First-principles data

PBEsol+D3 gives a (111) slab of Au (space group Fm-3m) (16.5-Å-thick slab) an average DOS within approximately ±0.2 eV of the Fermi level of 0.256 states/eV per atom. PW91 gives a (10-10) slab of Ag (thickness ≈ 10 Å, Au substituted for the outermost Ag) an average DOS within approximately ±0.2 eV of the Fermi level of 0.299 states/eV per atom. PBEsol predicts that the (010) surface of HfZrNiP (space group P21/m) (7.2 Å film) has an average DOS within approximately ±0.2 eV of the Fermi level of 0.857 states/eV per atom. optB88-vdW gives a (11-20) slab of AgIn (space group P3m1) (8.2-Å-thick slab) an average DOS within approximately ±0.2 eV of the Fermi level of 0.281 states/eV per atom. r²SCAN+D3(BJ)-ATM gives a (010) slab of TiMoAl<sub>6</sub> (space group C2/m) (5.7-Å-thick slab) an average DOS within approximately ±0.2 eV of the Fermi level of 0.546 states/eV per atom. PBEsol gives a (100) slab of MnP-type NiSi (5.1-Å-thick slab) an average DOS within approximately ±0.2 eV of the Fermi level of 0.725 states/eV per atom. PBEsol gives a (10-11) slab of PdNi<sub>4</sub> (space group R-3m) (6.6-Å-thick slab) an average DOS within approximately ±0.2 eV of the Fermi level of 1.661 states/eV per atom, a spin polarisation near the Fermi level of -75.53 % and a max. atomic spin moment m<sub>s</sub> of 0.839 Bohr magnetons. PBE predicts that the (010) surface of CsRb (space group P21/m) (16.8 Å film) (remark: doubtful: the k-mesh, or the interpolation on it, may be too coarse) has an average DOS within approximately ±0.2 eV of the Fermi level of 0.786 states/eV per atom.